First-principles data

monoclinic hafnium(IV) oxide (space group P2<sub>1</sub>/c), nitrogen at the oxygen position, 3-coordinate O site, mean O–Hf bond length 2.08 Å, spin-only moments 0 μB (charge +3) and 1 μB (charge +2), charge +2 in a higher-lying local minimum; DFT-r2SCAN (remark: one charge is never the lowest (negative U); a lower electronic state was found; such values missed their lab check); relaxation energy (charge +3, from the geometry of charge +2) 1.31 eV; relaxation energy (charge +2, from the geometry of charge +3) 3.74 eV
alpha-quartz silicon(IV) oxide (space group P3<sub>2</sub>21), selenium at the oxygen position, total magnetic moment 1 μB for q = +1 and 0 μB for q = 0; HISS (remark: such values missed their lab check); relaxation energy (charge +1, from the geometry of charge 0) 1.05 eV; Huang Rhys factor (charge +1, from the geometry of charge 0) 20; effective phonon energy (charge +1, along the +1/0 configuration coordinate) 43 meV; relaxation energy (charge 0, from the geometry of charge +1) 1.08 eV; Huang Rhys factor (charge 0, from the geometry of charge +1) 19; effective phonon energy (charge 0, along the +1/0 configuration coordinate) 46 meV
diamond cubic elemental silicon, carbon interstitial adjacent to a substitutional arsenic atom, total magnetic moment 1 μB for q = 0 and 0 μB for q = -1; DD-r²SCAN (remark: it has rearranged away from the named sites; such values missed their lab check); relaxation energy (charge 0, from the geometry of charge -1) 0.09 eV; Huang Rhys factor (charge 0, from the geometry of charge -1) 2.9; effective phonon energy (charge 0, along the 0/-1 configuration coordinate) 32 meV; relaxation energy (charge -1, from the geometry of charge 0) 0.09 eV; Huang Rhys factor (charge -1, from the geometry of charge 0) 2.8; effective phonon energy (charge -1, along the 0/-1 configuration coordinate) 33 meV